DFT results

formula & system & method & strain-induced change in total energy [meV atom⁻¹] & uniaxial tensile stress (negative in compression) [GPa] \\
\hline
19H-SiC & uniaxial strain ∥ [0001]: +3% & PBEsol & 14.86 & 15.15 \\